Computed values

amorphous gallium zinc oxide with an atomic Ga:Zn ratio of 5:1, O atom (bonded to 3 Ga and 1 Zn; to 3 Ga without the defect; 3.33 Å from the defect) at an O vacancy (charge 0; the missing O was bonded to 3 Ga; nearest metals Ga at 1.2 Å, Ga at 1.7 Å, Ga at 2.6 Å, Ga at 3.1 Å and Ga at 3.1 Å) by DFT (r2SCAN) (remark: not checked against measurements; a learned potential made the glass; includes a lasting rearrangement of the glass; with the core hole its sign may differ) => initial-state O 1s binding-energy shift (relative to its element's mean in the defect-free film) 0.26 eV, initial-state O 1s binding-energy shift (relative to the same atom without the defect) -0.01 eV
the reaction CHCHO* + O* → CHCO* + OH* on Ir(100) by rev-vdW-DF2 (remark: a much lower path may exist) => C-H distance in the transition state (breaking bond) 1.33 Å, H-O distance in the transition state (forming bond) 1.22 Å, magnitude of the transition state's imaginary frequency (rigid slab) 1111 cm-1, net Bader charge on the adsorbate in the transition state -0.78 e, zero-point correction to the forward barrier -0.19 eV
α-cristobalite SiO2(101) with a single-silanol density of 4.9 nm⁻², reaction Si-O-H* + InMe3 → Si-O-InMe2* + CH4 (next cycle's ligand exchange; following O-H* + SiCl4 → O-SiCl3* + HCl and then O-SiCl3* + H2O → O-SiCl2(OH)* + HCl and then O-SiCl2(OH)* + H2O → O-SiCl(OH)2* + HCl and then O-SiCl(OH)2* + H2O → O-Si(OH)3* + HCl; the grafted Si is bonded to one O of the surface), 1.63 nm² surface cell by transition-state theory on rev-vdW-DF2//r2SCAN+rVV10 (remark: r2SCAN+rVV10 missed its lab check on barriers) => log10 of the rate constant of crossing the barrier in s⁻¹ (from the adsorbed state, 300 °C) 8.4, log10 of the rate constant of crossing the barrier in s⁻¹ (from the adsorbed state, 400 °C) 9.1
hydroxylated m-ZrO2(-111) with 4.5 bridging OH/nm², band of the rock of CH3 bonded to Si (mixed with the antisymmetric Si-C stretch of CH3 bonded to Si; the lower in wavenumber of 2 such; 2 modes per cell) at the reacting site after the step O-H* + SiMe3(NMe2) → O-SiMe3* + HNMe2, 1.3 nm² supercell by r2SCAN+rVV10 (remark: such values missed their lab check in r2SCAN+rVV10; the product may have lower forms) => harmonic wavenumber of the band's lowest mode 750 cm-1, harmonic wavenumber of the band's highest mode 763 cm-1
a shorted capacitor of wurtzite AlN (0001) between Pt(111) electrodes, 8 cation planes thick, fcc Pt strained to fit the film, abrupt single-domain model, with 1/3 N added for each outermost cation at its top interface, polarized away from the top interface by r2SCAN+rVV10 (remark: not checked against measurements; an electrode reconstructed) => out-of-plane polarization in the film's middle as a share of the bulk's 102 %
PtSi [Pnma], free-standing 1.45 nm thick (010) film, 8 atomic layers by RPBE on rescaled r2SCAN geometries => density of states at the Fermi level 0.331 states/(eV atom)
GaN, As_N–Mn_Ga, charge 0, spin 2, about C3v symmetry, nucleus: N with 3 Ga at 1.92 to 1.93 Å and 1 Mn at 1.99 Å, 1.99 Å from the atom with the most spin, mean of 3 alike by PBEsol on HSE06 geometries => isotropic ¹⁴N hyperfine coupling a 0.62 MHz, axial ¹⁴N hyperfine coupling b (A∥ = a + 2b) -0.23 MHz, quadrupole coupling eQVzz/h of ¹⁴N -1.07 MHz, net spin on the atom (in its Voronoi cell) 0.087 electrons
AlN, Zn_Al–H_i, total spin moment of 0 μB in the 0 charge state and 1 μB in the -1 charge state, with a metastable structure in the 0 charge state by DFT (r2SCAN) (remark: one charge is never the lowest (negative U); other motions may carry the capture; one vibration describes it poorly; from an extrapolated curve; such barriers missed their lab check, and real ones can be far lower) => Marcus capture barrier (hole capture at charge -1) 0.00 eV
RP-structured Ba4Ti3O10, (001)-oriented film under +2% biaxial strain, space group Fmm2 (No. 42), ideal RP cell setting with a ≤ b by DFT (LDA) (remark: not checked against measurements; the cell is polar, so this may be a frozen ferroelectric's response) => ionic polarization from formal charges 20.2 μC/cm²
Zn-doped GaAlAs2 (P-4m2, 6.25% of Ga sites substituted, 6.8×10²⁰ cm⁻³), chemically ordered alloy, periodic neutral impurities, r2SCAN lattice of the undoped host, spin-orbit coupling neglected by TASK on r2SCAN geometries (remark: the same calculation in HSE06 missed its lab check) => calculated change in the band gap (undoped host with as many holes in jellium) 0.015 eV, optical effective mass (undoped host with as many holes in jellium) 0.481 m_e, unscreened plasma energy (undoped host with as many holes in jellium) 1.40 eV
4H-SiC, Sc_Si–Ti_Si, 4H polytype, charge 0, spin 1/2, on the quasi-cubic site of Si and the quasi-cubic site of Si, about C1 symmetry, nucleus: Sc with 4 C at 2.08 to 2.17 Å, part of the defect, 2.17 Å from the atom with the most spin by PBEsol on HSE06 geometries (remark: transition-metal guests' couplings missed their lab check) => isotropic ⁴⁵Sc hyperfine coupling a 0.08 MHz, axial ⁴⁵Sc hyperfine coupling b (A∥ = a + 2b) 21.7 MHz
the reaction SiH3Cl* → SiH2Cl* + H* on Co/Si-terminated CoSi(100) precovered with 13.7 Si per nm², 1.17 nm² cell by rev-vdW-DF2 => Si-H distance in the transition state (breaking bond) 1.77 Å, magnitude of the transition state's imaginary frequency (rigid slab) 90 cm-1, net Bader charge on the adsorbate in the transition state -0.36 e, zero-point correction to the forward barrier -0.08 eV